- tetragonal Ga4Au3RhCa2 (P-4m2), neutral Rh-on-Au antisite defect (5-fold site), 30-site supercell, all Δμ = 0 relative to the elemental phases: r2SCAN meta-GGA energy of formation -0.23 eV
- orthorhombic Bi2OSF2 (Pmc21): DFT-LDA (remark: doubtful) electron band mass 0.58 m0
- CsRb3Pd2Se4 (Cm): PBEsol+DMFT calculated E_gap 1.23 eV
- tetragonal Ir4TiSc3 (110) surface (P4/mmm), 8.7 Å thick film: r2SCAN+SOC (remark: doubtful: it includes the strain energy of another functional's geometry) γ_surf 2.03 J/m2
- Zr2PdAu (P4/mmm): r2SCAN+SOC average DOS within approximately ±0.4 eV of the Fermi level 0.965 states/eV per atom
- monoclinic Zn2Ni6Pt (100) surface (C2/m), 11.3 Å thick film: GGA-PBEsol average DOS within approximately ±0.2 eV of the Fermi level 1.274 states/eV per atom, spin polarization near the Fermi level -58.31 %, largest atomic spin magnetic moment 0.673 μB
- Pt4S3Se3Te2 (Cm): rVV10 K0 52 GPa
- trigonal W2NiCoP4 (P-3m1): PBEsol+DMFT long-time d-shell moment in the paramagnet (maximum over sites) 0.094 μB, largest instantaneous d-electron local moment 1.310 μB
- cubic InAgZr6 (Pm-3), Ga-for-In substitution, substituted fraction x = 1/4: SCAN+rVV10 (remark: doubtful: it includes the strain energy of another functional's geometry) energy of substitution -0.12 eV
- tetragonal ZrHfSi2 (P4/mmm): PET-OMAD-S (machine-learned potential) formation energy per atom -0.68 eV per atom
- cubic AlAg2Y (Fm-3m): HISS calculated E_gap 0.00 eV
- cubic GaRbFr2F6 (Fm-3m), Al-for-Ga substitution, substituted fraction x = 1/4: r2SCAN+D3(BJ)-ATM energy of substitution -3.65 eV